Relaxed structures from a DFT study of a Si dangling bond (backed by two Si and one O) near the interface of SiO2 on Si(001) under 1.5% biaxial compression

They can include metastable forms and reference structures, such as a clean host or a free molecule. Learned potentials proposed many of the starting structures, and made any amorphous part.

A reaction's end (H7O69Si133, net moment 1 μB), relaxed in r2SCAN:
209
Lattice="10.7253 0 0 0 10.7253 0 0.5164 0.1638 30.357" pbc="T T T"
O 2.766 8.039 0.132
O 8.161 2.646 0.236
Si 1.618 6.958 0.602
Si 3.894 9.137 0.618
Si 4.377 4.004 0.656
Si 1.412 1.271 0.768
Si 7.12 1.499 0.784
Si 9.279 3.727 0.763
Si 7.38 7.258 0.767
Si 9.05 8.982 0.798
Si 2.81 5.316 1.867
Si 8.222 5.423 1.991
Si 0.122 8.065 2.017
Si 5.521 8.066 1.954
Si 2.836 10.693 2.032
Si 0.073 2.596 2.114
Si 5.613 2.702 2.112
Si 8.182 10.677 2.145
Si 1.485 4.017 3.339
Si 4.177 6.65 3.297
Si 4.179 1.344 3.389
Si 6.905 4.094 3.445
Si 9.583 6.674 3.424
Si 1.465 9.389 3.414
Si 9.52 1.275 3.519
Si 6.743 9.405 3.455
Si 2.818 2.686 4.742
Si 2.837 8.002 4.709
Si 8.165 8.031 4.746
Si 8.197 2.693 4.811
Si 0.182 5.333 4.787
Si 5.49 5.378 4.775
Si 0.159 10.69 4.848
Si 5.464 10.75 4.836
Si 4.159 4.021 6.139
Si 1.518 6.691 6.142
Si 4.125 9.357 6.146
Si 1.493 1.347 6.161
Si 6.837 1.363 6.178
Si 9.556 4.006 6.173
Si 6.839 6.709 6.157
Si 9.501 9.352 6.164
Si 5.494 2.697 7.534
Si 2.836 5.357 7.536
Si 8.188 5.35 7.515
Si 0.144 8.017 7.509
Si 5.49 8.05 7.529
Si 2.806 10.71 7.528
Si 8.18 10.725 7.534
Si 0.151 2.663 7.553
Si 4.148 1.344 8.882
Si 9.518 1.33 8.931
Si 1.498 4.007 8.908
Si 6.851 4.023 8.911
Si 4.168 6.704 8.925
Si 9.537 6.679 8.888
Si 1.458 9.371 8.901
Si 6.821 9.399 8.906
Si 8.174 8.022 10.229
Si 2.839 2.676 10.285
Si 8.174 2.679 10.307
Si 10.873 5.334 10.266
Si 5.521 5.361 10.291
Si 2.806 8.05 10.288
Si 10.859 10.704 10.294
Si 5.475 10.76 10.267
Si 1.499 1.328 11.647
Si 1.486 6.658 11.649
Si 9.48 9.347 11.621
Si 4.137 9.434 11.647
Si 6.778 1.37 11.679
Si 4.188 4.017 11.669
Si 9.543 4.018 11.672
Si 6.869 6.704 11.657
Si 10.9 2.662 13.014
Si 2.873 5.36 13.043
Si 10.791 7.954 12.965
Si 5.509 8.091 12.958
Si 8.091 10.669 12.96
Si 5.482 2.724 13.134
Si 8.205 5.362 13.055
Si 2.816 10.754 13.081
Si 9.45 1.288 14.236
Si 1.412 9.287 14.265
Si 1.551 3.984 14.4
Si 4.234 6.78 14.366
Si 6.786 9.372 14.427
Si 4.139 1.374 14.535
Si 6.87 4.096 14.496
Si 9.515 6.686 14.484
Si 10.732 10.58 15.555
Si 8.239 2.632 15.709
Si 2.78 8.06 15.672
Si 10.936 5.318 15.756
Si 5.705 5.675 15.828
Si 8.145 8.061 15.826
Si 3.014 2.906 15.939
Si 5.488 10.726 15.857
O 1.08 0.869 16.27
Si 9.949 3.604 16.959
Si 4.181 4.543 17.05
Si 7.139 1.129 17.121
Si 1.777 6.477 17.054
Si 3.91 9.498 17.09
Si 9.286 9.603 17.099
Si 0.809 1.976 17.424
O 2.327 2.564 17.454
Si 6.806 7.033 17.467
O 2.988 5.528 17.602
O 8.223 10.735 17.635
H 2.989 10.438 17.785
H 9.557 3.975 18.326
O 6.632 1.93 18.448
O 4.942 3.957 18.361
O 1.115 7.132 18.384
O 9.854 8.87 18.451
Si 5.256 8.412 18.612
O 10.975 1.188 18.723
Si 6.218 3.34 19.116
O 7.477 4.365 19.138
O 9.461 6.305 19.141
Si 10.498 7.555 19.155
Si 7.882 5.934 19.333
O 5.858 9.689 19.48
O 4.637 7.39 19.753
Si 10.709 1.225 20.313
O 5.764 3.085 20.628
O 9.133 1.173 20.729
O 10.918 7.963 20.659
O 0.616 2.596 20.846
O 7.609 6.276 20.912
O 0.682 10.614 20.914
O 4.506 0.802 21.001
Si 5.505 10.261 20.962
O 3.181 3.017 21.255
Si 4.439 7.53 21.363
Si 4.616 2.346 21.482
Si 10.768 9.282 21.578
O 6.869 10.758 21.642
O 1.431 4.905 21.744
O 2.925 7.138 21.747
Si 1.688 3.296 21.816
O 4.786 9.059 21.779
O 9.176 9.516 21.802
Si 8.438 0.229 21.862
O 5.406 6.545 22.194
Si 6.927 6.042 22.369
Si 2.224 5.989 22.638
O 6.945 4.49 22.845
O 5.11 2.519 23.018
O 0.777 9.074 22.985
O 8.645 0.865 23.327
O 1.438 2.666 23.282
O 3.364 5.156 23.43
O 7.628 6.924 23.535
Si 6.141 3.476 23.831
O 1.272 6.633 23.763
H 1.917 3.004 24.045
Si 0.65 8.049 24.218
O 9.845 7.793 24.592
O 7.135 2.532 24.673
Si 7.959 1.148 24.756
O 5.326 4.367 24.912
Si 8.425 7.149 24.926
Si 3.854 5.018 24.954
O 6.987 10.634 25.179
O 1.415 8.679 25.465
O 2.78 4 25.624
O 8.573 5.724 25.694
O 3.897 6.452 25.681
O 9.149 1.339 25.829
O 7.719 8.198 25.938
O 5.227 8.732 26.061
Si 6.696 9.415 26.212
H 2.864 10.569 26.307
O 0.713 2.605 26.422
Si 2.089 9.401 26.735
Si 4.361 7.551 26.775
Si 9.943 2.205 26.927
Si 1.959 3.499 26.919
O 9.16 3.595 27.21
Si 8.777 5.169 27.201
O 3.067 8.281 27.411
O 6.828 10.018 27.717
O 2.931 2.572 27.821
O 5.093 4.089 27.757
O 1.495 4.797 27.752
O 0.936 9.868 27.763
O 9.95 6.061 27.912
O 5.2 6.761 27.918
O 5.242 1.389 28.023
O 7.411 5.336 28.034
O 10.095 1.259 28.235
Si 4.435 2.738 28.386
Si 5.858 5.37 28.421
Si 6.035 0.198 28.799
Si 11.2 5.505 28.789
Si 10.869 10.711 28.88
O 1.293 6.625 29.624
O 9.84 9.707 29.623
O 4.99 9.988 29.607
H 7.615 7.172 29.692
O 7.065 0.885 29.826
O 10.557 4.412 29.784
O 1.184 0.514 29.996
O 4.415 2.953 29.992
O 5.694 5.238 30.036
H 2.362 4.421 30.085
H 2.153 3.707 30.158

A reaction's end (H7O69Si133, net moment 1 μB), relaxed in r2SCAN:
209
Lattice="10.7253 0 0 0 10.7253 0 0.5164 0.1638 30.357" pbc="T T T"
O 2.753 8.109 0.103
O 8.193 2.666 0.239
Si 1.598 7.032 0.549
Si 4.409 4 0.591
H 1.743 4.311 0.564
Si 3.887 9.196 0.597
Si 1.278 1.293 0.712
Si 7.147 1.519 0.781
Si 9.295 3.75 0.806
Si 7.329 7.246 0.775
Si 8.992 8.953 0.768
Si 2.577 5.122 1.582
Si 5.473 8.071 1.943
Si 2.807 0.051 1.971
Si 8.203 5.438 2.002
Si 0.096 8.094 1.994
Si 5.617 2.721 2.094
Si 8.169 10.666 2.132
Si 0.042 2.6 2.184
Si 4.152 6.662 3.297
Si 4.168 1.37 3.365
Si 1.464 4.022 3.378
Si 6.894 4.104 3.445
Si 9.577 6.694 3.415
Si 1.449 9.439 3.366
Si 6.719 9.403 3.444
Si 9.484 1.254 3.535
Si 2.822 2.702 4.749
Si 2.805 8.03 4.673
Si 8.153 8.043 4.738
Si 5.444 0.037 4.815
Si 8.176 2.696 4.814
Si 0.167 5.361 4.795
Si 5.47 5.389 4.765
Si 0.15 10.693 4.851
Si 4.152 4.036 6.145
Si 1.502 6.724 6.135
Si 6.828 6.72 6.149
Si 4.107 9.37 6.127
Si 1.484 1.359 6.156
Si 6.814 1.37 6.174
Si 9.543 4.015 6.168
Si 9.489 9.358 6.164
Si 0.142 2.676 7.548
Si 5.483 2.707 7.537
Si 2.823 5.38 7.526
Si 8.175 5.358 7.511
Si 0.129 8.03 7.515
Si 5.475 8.062 7.514
Si 2.794 10.72 7.522
Si 8.166 10.735 7.527
Si 9.508 1.34 8.924
Si 4.137 1.353 8.88
Si 1.488 4.023 8.899
Si 6.843 4.031 8.912
Si 4.158 6.717 8.92
Si 9.525 6.685 8.888
Si 1.448 9.384 8.9
Si 6.808 9.407 8.898
Si 8.161 8.031 10.224
Si 2.828 2.69 10.279
Si 8.167 2.688 10.306
Si 10.863 5.342 10.266
Si 5.511 5.372 10.287
Si 2.797 8.06 10.286
Si 10.848 10.716 10.291
Si 5.466 10.768 10.264
Si 1.49 1.34 11.643
Si 1.479 6.667 11.646
Si 4.13 9.442 11.646
Si 9.471 9.354 11.617
Si 6.772 1.376 11.676
Si 4.18 4.026 11.666
Si 9.536 4.025 11.672
Si 6.861 6.712 11.655
Si 10.892 2.669 13.015
Si 2.866 5.368 13.042
Si 10.784 7.962 12.963
Si 5.502 8.099 12.957
Si 8.085 10.675 12.959
Si 5.477 2.731 13.129
Si 8.198 5.37 13.053
Si 2.808 10.764 13.077
Si 9.445 1.292 14.239
Si 1.405 9.295 14.263
Si 1.545 3.99 14.399
Si 4.228 6.787 14.366
Si 6.783 9.376 14.427
Si 4.135 1.381 14.53
Si 6.865 4.101 14.493
Si 9.511 6.691 14.482
Si 10.728 10.584 15.559
Si 8.234 2.638 15.711
Si 2.775 8.067 15.67
Si 10.93 5.322 15.757
Si 5.702 5.68 15.825
Si 8.143 8.065 15.828
Si 3.011 2.914 15.935
Si 5.485 10.733 15.852
O 1.077 0.873 16.273
Si 9.947 3.605 16.963
Si 4.177 4.551 17.047
Si 7.134 1.133 17.121
Si 1.77 6.484 17.053
Si 3.911 9.503 17.086
Si 9.283 9.606 17.106
Si 0.811 1.978 17.43
O 2.328 2.57 17.45
Si 6.81 7.027 17.467
O 2.983 5.535 17.598
O 8.22 10.741 17.635
H 2.994 10.44 17.79
H 9.553 3.978 18.329
O 6.619 1.93 18.447
O 4.936 3.964 18.357
O 1.109 7.139 18.384
O 9.847 8.874 18.461
Si 5.258 8.408 18.601
O 10.998 1.189 18.736
Si 6.205 3.338 19.118
O 7.468 4.36 19.145
O 9.46 6.307 19.148
Si 10.495 7.559 19.164
Si 7.882 5.926 19.343
O 5.87 9.674 19.476
O 4.624 7.386 19.732
Si 10.715 1.214 20.323
O 5.738 3.079 20.625
O 9.133 1.145 20.712
O 10.924 7.962 20.667
O 0.6 2.586 20.878
O 7.622 6.255 20.927
O 0.692 10.608 20.932
O 4.513 0.777 20.992
Si 5.515 10.239 20.96
O 3.165 2.977 21.288
Si 4.436 7.511 21.343
Si 4.611 2.317 21.488
Si 10.783 9.274 21.599
O 6.878 10.734 21.647
O 2.919 7.129 21.732
Si 1.676 3.285 21.844
O 1.429 4.897 21.756
O 4.799 9.032 21.772
O 9.192 9.505 21.826
Si 8.446 0.215 21.86
O 5.391 6.501 22.154
Si 6.908 6.004 22.367
Si 2.237 5.981 22.637
O 6.933 4.451 22.842
O 5.127 2.465 23.019
O 0.8 9.061 23.005
O 8.662 0.879 23.312
O 1.416 2.679 23.318
O 3.386 5.139 23.406
O 7.563 6.881 23.561
Si 6.143 3.434 23.836
O 1.323 6.63 23.791
H 1.871 3.05 24.082
Si 0.64 8.024 24.228
O 9.823 7.724 24.495
O 7.149 2.509 24.688
Si 8.005 1.142 24.757
O 5.308 4.314 24.909
Si 3.864 5.024 24.936
Si 8.42 7.096 24.915
O 7.066 10.608 25.193
O 1.298 8.647 25.541
O 2.735 4.086 25.628
O 3.966 6.474 25.624
O 8.602 5.672 25.681
O 9.219 1.338 25.804
O 7.759 8.152 25.949
O 5.274 8.752 26.056
Si 6.759 9.391 26.221
H 2.807 10.537 26.27
O 0.746 2.626 26.497
Si 4.407 7.558 26.741
Si 2.069 9.37 26.759
Si 9.973 2.177 26.95
Si 2.028 3.49 26.951
O 9.147 3.539 27.238
Si 8.831 5.128 27.19
O 3.096 8.26 27.372
O 3.084 2.516 27.686
O 5.208 4.094 27.703
O 6.903 9.975 27.733
O 10.068 5.966 27.844
O 1.66 4.713 27.935
O 5.249 6.763 27.88
O 1.004 9.841 27.877
O 5.381 1.386 27.961
O 7.493 5.379 28.05
O 10.106 1.199 28.237
Si 4.557 2.729 28.305
Si 5.927 5.386 28.392
Si 6.112 0.191 28.785
Si 0.552 5.492 28.82
Si 10.797 10.627 28.928
O 9.711 9.592 29.547
O 1.274 6.731 29.563
O 5.027 10.024 29.592
H 7.585 7.168 29.696
O 7.124 0.886 29.822
O 4.498 2.952 29.907
O 10.632 4.453 29.867
O 5.731 5.256 30.005
H 2.343 2.383 30.078
O 0.915 0.359 30.225

A reaction's end (H7O69Si133, net moment 1 μB), relaxed in r2SCAN:
209
Lattice="10.7253 0 0 0 10.7253 0 0.5164 0.1638 30.357" pbc="T T T"
O 2.796 8.067 0.14
Si 1.148 1.546 0.2
H 2.581 1.226 0.266
O 8.225 2.658 0.257
Si 4.321 4.093 0.595
Si 1.636 6.996 0.594
Si 3.905 9.166 0.655
Si 7.166 1.512 0.782
Si 9.313 3.749 0.842
Si 7.349 7.218 0.809
Si 8.99 8.936 0.781
Si 2.798 5.356 1.871
Si 5.562 2.705 2.016
Si 8.198 5.407 2.049
Si 0.096 8.062 1.991
Si 5.519 8.078 1.989
Si 0.171 2.562 2.083
Si 8.201 10.671 2.139
Si 2.877 10.598 2.18
Si 1.515 4.013 3.336
Si 4.172 6.663 3.315
Si 4.2 1.346 3.389
Si 6.857 4.051 3.426
Si 9.59 6.671 3.433
Si 1.423 9.345 3.448
Si 9.581 1.247 3.482
Si 6.765 9.412 3.469
Si 2.842 2.686 4.747
Si 2.825 7.986 4.735
Si 5.487 0.033 4.845
Si 8.216 2.668 4.762
Si 0.193 5.322 4.784
Si 5.484 5.364 4.776
Si 8.18 8.031 4.758
Si 0.159 10.675 4.877
Si 6.843 6.7 6.149
Si 4.129 9.362 6.139
Si 1.508 1.343 6.16
Si 6.875 1.354 6.176
Si 4.167 4.015 6.156
Si 9.552 3.993 6.151
Si 1.522 6.665 6.164
Si 9.504 9.342 6.19
Si 0.152 2.657 7.542
Si 5.522 2.69 7.53
Si 8.195 5.341 7.507
Si 0.153 8.004 7.522
Si 5.493 8.044 7.521
Si 2.817 10.708 7.532
Si 2.842 5.34 7.557
Si 8.191 10.717 7.555
Si 4.166 1.341 8.879
Si 9.532 1.326 8.937
Si 1.496 3.992 8.914
Si 6.864 4.019 8.914
Si 4.176 6.701 8.928
Si 9.541 6.667 8.891
Si 1.469 9.366 8.905
Si 6.821 9.389 8.91
Si 8.178 8.013 10.23
Si 2.849 2.667 10.285
Si 8.185 2.676 10.311
Si 10.877 5.326 10.271
Si 5.532 5.359 10.292
Si 2.816 8.046 10.293
Si 10.871 10.7 10.299
Si 5.481 10.753 10.271
Si 1.494 6.653 11.648
Si 9.486 9.341 11.619
Si 1.511 1.321 11.653
Si 6.786 1.365 11.679
Si 4.194 4.014 11.667
Si 9.55 4.014 11.679
Si 6.876 6.7 11.664
Si 4.144 9.431 11.653
Si 10.909 2.658 13.018
Si 2.88 5.357 13.044
Si 10.798 7.95 12.963
Si 5.515 8.088 12.963
Si 8.098 10.664 12.96
Si 5.49 2.721 13.132
Si 8.213 5.358 13.061
Si 2.825 10.749 13.088
Si 9.455 1.285 14.237
Si 1.416 9.281 14.266
Si 1.557 3.984 14.402
Si 4.236 6.779 14.37
Si 6.794 9.37 14.43
Si 4.148 1.374 14.536
Si 6.874 4.093 14.498
Si 9.524 6.685 14.485
Si 10.739 10.579 15.554
Si 8.244 2.63 15.712
Si 2.779 8.055 15.678
Si 10.944 5.319 15.759
Si 5.711 5.675 15.829
Si 8.156 8.06 15.829
Si 3.021 2.907 15.939
Si 5.496 10.726 15.857
O 1.09 0.873 16.257
Si 9.956 3.605 16.959
Si 4.185 4.546 17.049
Si 7.145 1.128 17.126
Si 1.778 6.476 17.069
Si 3.915 9.497 17.084
Si 9.295 9.604 17.102
Si 0.816 1.975 17.416
O 2.335 2.561 17.453
Si 6.819 7.027 17.468
O 2.993 5.527 17.609
O 8.23 10.734 17.637
H 2.999 10.435 17.788
H 9.568 3.978 18.328
O 4.952 3.956 18.354
O 1.114 7.123 18.405
O 6.638 1.927 18.455
O 9.861 8.869 18.453
Si 5.27 8.412 18.598
O 10.978 1.175 18.707
Si 6.225 3.341 19.115
O 7.486 4.363 19.137
O 9.459 6.313 19.174
Si 10.499 7.56 19.173
Si 7.88 5.932 19.352
O 5.872 9.698 19.453
O 4.659 7.398 19.748
Si 10.701 1.245 20.295
O 5.758 3.102 20.626
O 9.123 1.203 20.703
O 10.912 7.991 20.674
O 0.604 2.627 20.801
O 4.485 0.821 20.93
O 7.592 6.252 20.934
Si 5.497 10.29 20.921
O 0.669 10.645 20.925
O 3.164 3.035 21.226
Si 4.594 2.353 21.45
Si 4.44 7.566 21.352
Si 10.747 9.315 21.584
O 6.85 10.807 21.609
O 1.43 4.95 21.666
O 2.914 7.193 21.713
Si 8.418 0.268 21.836
Si 1.67 3.339 21.77
O 4.78 9.099 21.752
O 9.152 9.551 21.787
O 5.397 6.597 22.212
Si 6.899 6.043 22.39
Si 2.203 6.033 22.578
O 6.867 4.494 22.875
O 5.073 2.484 22.994
O 0.735 9.117 23.005
O 1.395 2.743 23.245
O 8.615 0.914 23.299
O 3.346 5.208 23.374
O 7.626 6.901 23.56
O 1.23 6.653 23.699
Si 6.067 3.454 23.835
H 1.817 3.136 24.017
Si 0.628 8.059 24.212
O 9.831 7.804 24.615
Si 7.942 1.168 24.739
O 7.073 2.526 24.683
O 5.203 4.302 24.912
Si 3.783 5.057 24.912
Si 8.42 7.137 24.949
O 7.014 10.626 25.174
O 1.429 8.642 25.461
O 2.598 4.15 25.556
O 3.91 6.482 25.646
O 8.598 5.711 25.715
O 9.149 1.383 25.786
O 7.698 8.179 25.96
O 5.215 8.767 26.03
Si 6.692 9.419 26.21
H 2.787 10.573 26.361
O 0.706 2.592 26.486
Si 4.376 7.571 26.748
Si 2.059 9.364 26.754
Si 9.925 2.18 26.944
Si 1.976 3.494 26.895
Si 8.838 5.162 27.221
O 9.152 3.569 27.267
O 3.08 8.272 27.412
O 3.113 2.546 27.531
O 5.247 4.132 27.709
O 6.8 10.025 27.716
O 0.881 9.762 27.785
O 1.62 4.682 27.925
O 10.083 6.003 27.862
O 5.259 6.797 27.87
O 5.343 1.476 28.141
O 7.509 5.42 28.092
O 10.027 1.152 28.198
Si 4.49 2.828 28.311
Si 5.937 5.43 28.41
Si 6.086 0.218 28.839
Si 0.561 5.502 28.83
Si 10.727 10.57 28.865
H 1.436 2.665 29.458
O 9.675 9.546 29.546
O 1.375 6.675 29.582
H 7.595 7.161 29.731
O 5.016 10.058 29.672
O 7.19 0.839 29.829
O 4.176 3.218 29.858
O 10.608 4.54 29.921
O 5.72 5.302 30.022
O 0.916 0.32 30.117

A reaction's end (H7O69Si133, net moment 1 μB), relaxed in r2SCAN under constraints:
209
Lattice="10.7253 0 0 0 10.7253 0 0.5164 0.1638 30.357" pbc="T T T"
O 2.802 8.041 0.148
O 8.199 2.664 0.238
Si 4.286 4.02 0.59
Si 1.633 6.978 0.597
Si 3.922 9.137 0.648
Si 1.402 1.212 0.81
Si 7.154 1.513 0.78
Si 9.3 3.747 0.811
Si 7.375 7.245 0.795
Si 9.033 8.973 0.809
Si 2.773 5.312 1.861
Si 5.557 2.696 2.032
Si 8.205 5.413 2.027
Si 0.115 8.058 2.014
Si 5.526 8.055 1.985
Si 0.085 2.576 2.134
Si 2.836 10.659 2.068
Si 8.185 10.683 2.158
Si 4.162 6.634 3.299
Si 4.181 1.338 3.382
Si 1.481 4.007 3.355
Si 6.854 4.064 3.418
Si 9.584 6.669 3.436
Si 1.455 9.361 3.434
Si 9.521 1.266 3.539
Si 6.749 9.404 3.47
Si 2.823 2.677 4.746
Si 2.824 7.977 4.724
Si 8.167 2.68 4.801
Si 0.174 5.323 4.8
Si 5.474 5.359 4.775
Si 8.17 8.028 4.758
Si 5.46 10.747 4.841
Si 0.158 10.676 4.864
Si 4.118 9.348 6.145
Si 1.494 1.338 6.165
Si 6.83 1.353 6.189
Si 4.153 4.009 6.153
Si 9.533 3.994 6.167
Si 1.511 6.672 6.162
Si 6.832 6.697 6.151
Si 9.5 9.344 6.182
Si 0.14 2.655 7.548
Si 5.491 2.688 7.546
Si 8.18 5.343 7.518
Si 0.142 8.007 7.524
Si 5.487 8.04 7.527
Si 2.804 10.701 7.534
Si 8.176 10.717 7.545
Si 2.832 5.342 7.553
Si 4.145 1.335 8.89
Si 9.517 1.323 8.937
Si 1.487 3.993 8.914
Si 6.849 4.017 8.92
Si 4.167 6.697 8.931
Si 9.531 6.668 8.896
Si 1.458 9.364 8.91
Si 6.816 9.388 8.911
Si 8.171 8.014 10.236
Si 2.833 2.667 10.292
Si 8.175 2.674 10.314
Si 10.869 5.326 10.273
Si 5.52 5.357 10.298
Si 2.808 8.044 10.295
Si 10.859 10.699 10.302
Si 5.474 10.751 10.273
Si 9.48 9.34 11.627
Si 1.498 1.321 11.658
Si 6.779 1.364 11.683
Si 4.185 4.011 11.673
Si 9.543 4.012 11.681
Si 1.488 6.651 11.652
Si 6.869 6.698 11.667
Si 4.138 9.428 11.656
Si 10.901 2.659 13.025
Si 10.796 7.949 12.969
Si 5.511 8.087 12.967
Si 8.093 10.665 12.965
Si 5.485 2.72 13.136
Si 2.874 5.356 13.05
Si 8.208 5.358 13.064
Si 2.819 10.749 13.09
Si 9.451 1.283 14.244
Si 1.415 9.279 14.272
Si 1.553 3.982 14.409
Si 4.235 6.777 14.375
Si 6.792 9.369 14.434
Si 4.144 1.373 14.539
Si 6.871 4.092 14.502
Si 9.523 6.681 14.489
Si 10.738 10.577 15.56
Si 8.243 2.631 15.718
Si 2.784 8.057 15.684
Si 10.942 5.317 15.768
Si 5.71 5.674 15.834
Si 8.158 8.06 15.829
Si 3.02 2.905 15.944
Si 5.495 10.728 15.86
O 1.091 0.87 16.264
Si 9.957 3.6 16.968
Si 7.145 1.128 17.13
Si 4.186 4.543 17.056
Si 1.781 6.477 17.071
Si 3.921 9.498 17.093
Si 9.296 9.603 17.108
Si 0.818 1.969 17.425
O 2.335 2.559 17.459
Si 6.826 7.028 17.468
O 2.993 5.525 17.614
O 8.23 10.734 17.641
H 3.004 10.434 17.8
H 9.571 3.969 18.338
O 4.95 3.953 18.362
O 1.122 7.132 18.405
O 6.639 1.926 18.459
O 9.86 8.869 18.461
Si 5.287 8.419 18.601
O 10.985 1.167 18.718
Si 6.227 3.341 19.119
O 7.488 4.364 19.134
O 9.47 6.308 19.164
Si 10.505 7.56 19.173
Si 7.891 5.93 19.348
O 5.897 9.696 19.465
O 4.675 7.398 19.745
Si 10.721 1.232 20.309
O 5.772 3.102 20.633
O 9.146 1.192 20.73
O 10.919 7.979 20.677
O 0.63 2.613 20.81
O 7.618 6.249 20.933
Si 5.527 10.28 20.937
O 0.689 10.63 20.935
O 4.516 0.812 20.95
O 3.186 3.017 21.251
Si 4.462 7.556 21.349
Si 4.621 2.344 21.467
Si 10.769 9.299 21.596
O 6.878 10.793 21.634
O 1.452 4.938 21.678
O 2.936 7.183 21.708
Si 1.69 3.326 21.784
O 4.808 9.084 21.762
O 9.178 9.54 21.814
Si 8.445 0.257 21.865
O 5.416 6.575 22.197
Si 6.921 6.032 22.385
Si 2.24 6.018 22.58
O 6.906 4.483 22.871
O 5.114 2.475 23.007
O 0.768 9.089 23.011
O 8.651 0.899 23.33
O 1.408 2.733 23.259
O 3.395 5.188 23.353
O 7.626 6.897 23.563
O 1.297 6.638 23.725
Si 6.112 3.449 23.841
H 1.832 3.126 24.029
Si 0.657 8.033 24.22
O 9.859 7.739 24.588
O 7.118 2.527 24.697
Si 7.972 1.158 24.767
O 5.25 4.306 24.913
Si 3.827 5.056 24.894
Si 8.436 7.117 24.945
O 7.027 10.624 25.187
O 2.641 4.154 25.539
O 1.409 8.636 25.489
O 3.944 6.486 25.616
O 8.577 5.693 25.721
O 9.162 1.349 25.842
O 7.75 8.182 25.954
O 5.259 8.745 26.048
Si 6.732 9.408 26.218
H 2.847 10.545 26.308
O 0.712 2.636 26.437
Si 4.404 7.55 26.745
Si 2.101 9.364 26.748
Si 1.989 3.518 26.869
Si 9.96 2.191 26.954
Si 8.828 5.152 27.228
O 9.162 3.565 27.276
O 3.108 8.257 27.401
O 3.096 2.543 27.52
O 5.25 4.074 27.715
O 6.854 10.003 27.726
O 0.966 9.809 27.806
O 1.625 4.72 27.886
O 10.066 6.011 27.861
O 5.256 6.747 27.868
O 5.318 1.403 28.092
O 7.502 5.386 28.111
O 10.152 1.218 28.242
Si 4.487 2.765 28.297
Si 5.927 5.379 28.416
Si 6.094 0.185 28.828
Si 0.557 5.511 28.813
Si 10.878 10.647 28.912
H 1.104 2.575 29.294
H 1.769 2.815 29.527
O 1.358 6.679 29.584
O 9.805 9.661 29.614
H 7.602 7.178 29.72
O 5.043 9.996 29.65
O 7.163 0.852 29.826
O 4.181 3.094 29.862
O 10.614 4.524 29.892
O 5.678 5.242 30.02
O 1.157 0.393 30.09
